Calculations on Ba4SnP (P4/mmm) with r2SCAN yield a volume of 43.2 A^3/atom.